Computed values

compound  space group  case  expt.  functional  result
HgZn4S5  I-4  -  -  HSE06 hybrid DFT  lattice parameter a 8.718 angstrom; c lattice constant 5.527 angstrom; calculated density 4.921 g/cm^3; mean nearest-neighbor separation 2.370 angstrom
Ca2AuCu4As3  P-4m2  under biaxial strain of -1.2% in the (001) plane  -  r2SCAN meta-GGA  lattice parameter a 4.097 angstrom; c lattice constant 10.45 angstrom; calculated density 7.161 g/cm^3; mean nearest-neighbor separation 2.556 angstrom; minimum distance from Cu to its nearest neighbors 2.324 angstrom; largest Cu–ligand distance in the first coordination shell 2.537 angstrom
Cu2HgSiSeTe3  Cm  under biaxial strain of +2% in the (100) plane  -  r2SCAN meta-GGA  lattice parameter a 8.548 angstrom; b 8.758 angstrom; c lattice constant 7.306 angstrom; calculated density 6.207 g/cm^3; mean nearest-neighbor separation 2.517 angstrom; minimum distance from Hg to its nearest neighbors 2.830 angstrom
MgNi2Te3  P6322  under biaxial strain of -1.6% in the (0001) plane  -  r2SCAN meta-GGA  lattice parameter a 6.988 angstrom; c lattice constant 5.870 angstrom; calculated density 7.017 g/cm^3; mean nearest-neighbor separation 2.713 angstrom; minimum distance from Te to its nearest neighbors 2.673 angstrom; largest Te–ligand distance in the first coordination shell 2.795 angstrom
Al7PSb6  I-4m2  -  -  HSE06 hybrid DFT  lattice parameter a 4.292 angstrom; c lattice constant 42.45 angstrom; calculated density 4.037 g/cm^3; mean nearest-neighbor separation 2.616 angstrom
C4H9NO4Se  Pc  pressure: 1 GPa  -  HSE06+D3  lattice parameter a 6.923 angstrom; b 4.832 angstrom; c lattice constant 11.91 angstrom; calculated density 2.006 g/cm^3; mean nearest-neighbor separation 1.151 angstrom; minimum distance from O to its nearest neighbors 1.038 angstrom
FePt9Cu2  P4/mmm  -  -  DFT (PBEsol)  lattice parameter a 3.845 angstrom; c lattice constant 11.53 angstrom; calculated density 18.89 g/cm^3; mean nearest-neighbor separation 2.711 angstrom
HfTi3Se8  C2/m  pressure: 0.5 GPa  -  r2SCAN meta-GGA  lattice parameter a 11.54 angstrom; b 7.249 angstrom; c lattice constant 6.464 angstrom; calculated density 5.859 g/cm^3; mean nearest-neighbor separation 2.520 angstrom; minimum distance from Se to its nearest neighbors 2.511 angstrom
IrCo8  I4/mmm  -  -  DFT (PBEsol)  lattice parameter a 7.455 angstrom; c lattice constant 3.511 angstrom; calculated density 11.29 g/cm^3; mean nearest-neighbor separation 2.428 angstrom
Sr2CuPd3P4  P-4m2  under biaxial strain of +1.5% in the (001) plane  -  r2SCAN meta-GGA  lattice parameter a 4.347 angstrom; c lattice constant 9.630 angstrom; calculated density 6.224 g/cm^3; mean nearest-neighbor separation 2.617 angstrom; minimum distance from P to its nearest neighbors 2.434 angstrom; largest P–ligand distance in the first coordination shell 2.503 angstrom
Mg2TiO4  Imma  at 4 GPa  Mg2TiO4 (Fd-3m) at ambient pressure: density = 3.52 g/cm³ (single crystal, synthetic octahedral crystals, specific gravity)  HSE06 hybrid DFT  lattice parameter a 5.827 angstrom; b 11.95 angstrom; c lattice constant 8.365 angstrom; calculated density 3.660 g/cm^3; mean nearest-neighbor separation 1.887 angstrom; minimum distance from Mg to its nearest neighbors 2.019 angstrom
Ti3Nb2V2N7  R3m  +2.25% biaxial strain in the (0001) plane  -  r2SCAN meta-GGA  lattice parameter a 3.065 angstrom; c lattice constant 50.82 angstrom; calculated density 6.376 g/cm^3; mean nearest-neighbor separation 2.119 angstrom; minimum distance from V to its nearest neighbors 2.044 angstrom; largest V–ligand distance in the first coordination shell 2.157 angstrom